Within PET-OMat-S+D3(BJ) (machine-learned potential), BAl2As3 [P3m1] is found to have a mean lattice thermal conductivity at 300 K of 32.00 W/(m K), a lattice thermal conductivity across the c axis at 300 K of 34.40 W/(m K), a lattice thermal conductivity along the c axis at 300 K of 27.20 W/(m K) and a mean lattice thermal conductivity at 300 K with a single isotope of each element of 32.16 W/(m K).

Within DFT-PBEsol, InB2N2P [I-4m2] is found to have a lowest optical phonon at the zone centre (negative if imaginary) of 159.1 cm⁻¹.

Hf2NbCN2 [P-3m1] was studied in DFT (r2SCAN) (remark: without LO-TO splitting), where its highest zone-center phonon equals 648 cm⁻¹.

Within DFT (r2SCAN), TaNbMo2 [Fm-3m] (remark: without LO-TO splitting) is found to have a highest zone-center phonon of 248 cm⁻¹.

Within DFT-PBEsol, TiPdGe [F-43m] is found to have a lowest optical phonon at the zone centre (negative if imaginary) of 208.0 cm⁻¹, a mean lattice thermal conductivity at 300 K of 28.70 W/(m K), a mean lattice thermal conductivity at 300 K with a single isotope of each element of 30.56 W/(m K), a mean electronic relative permittivity of 21.58, a long-wavelength refractive index (mean over directions) of 4.646 and a birefringence (extraordinary less ordinary index) of 0.000.

Within DFT-PBEsol, AlB2-type YB2 [P6/mmm] (+1% [11-20] uniaxial strain) is found to have a mean transverse strain of -0.146 %.

Within rev-vdW-DF2, Hf2ZrC2N [I4mm] (remark: doubtful: it includes the strain energy of another functional's geometry) is found to have a formation energy of -1.43 eV per atom.

BeZnSe2 [P-4m2] was studied in DFT (LDA), where its volume equals 19.0 Å³ per atom.